A N(i) center in beta-Si3N4 (charge -2, spin 1/2, about C1 symmetry, nucleus: N with 3 Si at 1.69 to 1.74 Å, 4.23 Å from the atom with the most spin) was studied in r2SCAN on HSE06 geometries (remark: this charge is never the stable one), where its quadrupolar coupling constant C_Q for nitrogen-14 equals -2.24 MHz and its local spin population from Voronoi analysis equals 0.020 electrons.